First-principles data

| Formula | Space group | Theory | Result |
|---|---|---|---|
| BaZn(CO₃)₂ | R3̄ | r2SCANh | computed least direct gap 5.59 eV; density 4.34 g/cm³; energy above competing phases 25 meV/atom |
| RbZnIn2P3 | P42/mmc | HSE06 | computed band gap 1.13 eV |